| crystal | symmetry | theory | result |
|---|---|---|---|
| Hf2NbTaTiC5 | Imm2 | PET-MAD-S 1.6 (machine-learned potential) | transverse speed of sound in a polycrystal 4.026 km/s; elastic Debye temperature 588.0 K |
| AlB3P4 | No. 215 | GGA-PBEsol | transverse speed of sound in a polycrystal 6.064 km/s; elastic Debye temperature 833.4 K |
| Mn2FeCo2Ni7 | No. 6 | MEAM (force field) | transverse speed of sound in a polycrystal 3.018 km/s; elastic Debye temperature 448.6 K |
| V4ON3 | No. 221 | LDA | transverse speed of sound in a polycrystal 4.492 km/s; elastic Debye temperature 739.5 K; highest zone-centre vibration of the computed cell 531.4 cm⁻¹ |
| Hf8C5N | No. 21 | PET-OMat-S (machine-learned potential) | transverse speed of sound in a polycrystal 3.129 km/s; elastic Debye temperature 427.7 K |
| Mg2ZnCd3O6 | No. 8 | SevenNet-l3i5 (machine-learned potential) | transverse speed of sound in a polycrystal 2.323 km/s; elastic Debye temperature 319.2 K |
| ordered Sn0.25Ge0.25Si0.5O2 | No. 1 | MACE-MPA-0 (machine-learned potential) | transverse speed of sound in a polycrystal 2.809 km/s; elastic Debye temperature 355.9 K |
| CdAlGaS4 | I-4 | GGA-PBEsol | transverse speed of sound in a polycrystal 2.507 km/s; elastic Debye temperature 296.0 K |
| ordered Mg0.5Cd0.5HfRe2Fe2 | No. 1 | MACE-MPA-0 (machine-learned potential) | transverse speed of sound in a polycrystal 2.275 km/s; elastic Debye temperature 303.9 K |
| RuRh3Al4 | No. 229 | r²SCAN | transverse speed of sound in a polycrystal 3.951 km/s; elastic Debye temperature 553.4 K |
| Mn3VAl2B4 | No. 8 | MACE-MPA-0 (machine-learned potential) | transverse speed of sound in a polycrystal 5.048 km/s; elastic Debye temperature 791.2 K |
| Sc6YGaN8 | No. 2 | SevenNet-0 (machine-learned potential) | transverse speed of sound in a polycrystal 4.501 km/s; elastic Debye temperature 657.0 K |
| Ge3C | P-4m2 | GGA-PBEsol | transverse speed of sound in a polycrystal 3.380 km/s; elastic Debye temperature 435.2 K |
| ordered Na0.5Li0.5CuO2 | No. 2 | SevenNet-l3i5 (machine-learned potential) | transverse speed of sound in a polycrystal 2.735 km/s; elastic Debye temperature 409.5 K |
| In2Al6As5N3 | Pm | PET-MAD-S 1.6 (machine-learned potential) | transverse speed of sound in a polycrystal 3.272 km/s; elastic Debye temperature 411.6 K |
| ordered Cs0.5K1.5AgBi | No. 6 | SevenNet-0 (machine-learned potential) | transverse speed of sound in a polycrystal 1.109 km/s; elastic Debye temperature 108.7 K |
| Nb2WV3C3 | No. 146 | PET-OMat-S (machine-learned potential) | transverse speed of sound in a polycrystal 3.411 km/s; elastic Debye temperature 491.8 K |
| HfGeSi4N8 | Pm | GFN1-xTB (tight binding) | transverse speed of sound in a polycrystal 2.666 km/s; elastic Debye temperature 389.2 K |
| ordered AlP0.125As0.875 | No. 8 | MACE-MPA-0 (machine-learned potential) | transverse speed of sound in a polycrystal 3.227 km/s; elastic Debye temperature 378.0 K |
| Al3InPAs3 | Amm2 | GGA-PBEsol | transverse speed of sound in a polycrystal 3.045 km/s; elastic Debye temperature 352.7 K |
| YAlScGaN4 | No. 8 | GGA-PBEsol | transverse speed of sound in a polycrystal 3.809 km/s; elastic Debye temperature 555.2 K; hole mass (harmonic mean over directions) 0.410 m_e |
| Sc3S2N | No. 71 | MACE-MPA-0 (machine-learned potential) | transverse speed of sound in a polycrystal 4.301 km/s; elastic Debye temperature 567.2 K |
| ordered CsAl0.5Ga0.5S2 | No. 5 | SevenNet-l3i5 (machine-learned potential) | transverse speed of sound in a polycrystal 1.356 km/s; elastic Debye temperature 140.7 K |
| ordered Hg0.5Zn0.25Cd0.25Te | No. 121 | SevenNet-l3i5 (machine-learned potential) | transverse speed of sound in a polycrystal 1.444 km/s; elastic Debye temperature 147.7 K |